SevenNet-l3i5 (machine-learned potential) run on NbWS4 (space group P2/m) (remark: doubtful: it includes the strain energy of another functional's geometry) finished: energy of mixing ΔE_mix (reference states: NbS₂ and WS₂, both in space group P-3m1) = 16.62 meV atom⁻¹
r2SCAN+D3(BJ) run on Nb₃WS₈ (space group C2/m) (remark: doubtful: the cell and its end members may not have kept one structure) finished: energy of mixing ΔE_mix (reference states: NbS₂ and WS₂, both in space group P-3m1) = 3.957 meV atom⁻¹